Computed values

At the DFT-r2SCAN level, Cl substituting for O in CuRh2O4 (I41/amd) (1 in 16) shows an a-axis lattice constant of 6.165 angstrom, a c-axis lattice parameter of 8.325 angstrom, a mean distance between the dopant and its 4 nearest neighbours of 2.352 angstrom and a volume change per atom of 2.793 %. According to r2SCAN+rVV10, Cd substituting for Tl in Tl2ZrBr6 (C2/m) (1 in 8) (remark: doubtful: it includes the strain energy of another functional's geometry) has a ΔE$_{sub}$ of 1.72 eV. According to DFT-r2SCAN, a (110) film of WRu3Al2 (about 8 Å thick ({110} on the underlying cubic axes)) has an electron work function of 4.88 eV. At the DFT-HSE06 level, Y4Pd2Ag (R-3m) shows a computed band gap E$_g$ of 0.00 eV. At the r2SCAN+SOC level, Ta4N5 (I4/m) shows a D(E) averaged from about 0.4 eV below to about 0.4 eV above E$_F$ of 0.185 states/eV per atom. At the MACE-MPA-0 (machine-learned potential) level, TiV (P4/nmm, no. 129) (remark: without LO-TO splitting) shows a highest optical phonon frequency at Γ of 247 cm^-1. According to B3LYP, the point defect $\mathrm{Br_{I}}$ in beta-CuI (P$\bar{3}$m1, no. 164) (1 of 18 replaced) has a computed largest energy gap near the Fermi level of 3.320 eV and a computed electronic gap between occupied and empty levels of 3.320 eV. Measurements on undoped CuI (F-43m) find a band gap of 3.1 eV (approximate value). According to DFT-PBEsol, the (11-20) surface of TiPdGe (P-6m2) (6.4 Å film) has a surface formation energy of 1.88 J m⁻². At the PET-MAD-S 1.6 (machine-learned potential) level, the point defect $\mathrm{V_{Ti}}^{0}$ (next to 6 N) in Ti$_3$CN$_2$ (P4/nmm, no. 129) (relative to the pure elements, supercell of 48 atoms) shows a defect formation energy of 3.69 eV. At the PBEsol+DMFT level, Rb$_2$TiF$_5$ (Immm, no. 71) shows a highest long-lived on-site d-electron moment in the paramagnetic (PM) phase of 0.977 μ_B and a largest instantaneous d-shell moment m$_{inst}$ of 1.210 μ_B. According to MACE-MPA-0 (machine-learned potential), a neutral Fe vacancy (site 1 of 3) in Ti4Fe3Pd (P4/mmm) (32-atom cell, from the pure elements) has a defect formation energy of 1.74 eV. At the rVV10 level, the point defect $\mathrm{S_{As}}$ in Cs$_2$In$_2$As$_2$O (C2/m, no. 12) (1 of 8 replaced) shows a computed largest energy gap near the Fermi level of 0.641 eV and a computed electronic gap between occupied and empty levels of 0.000 eV.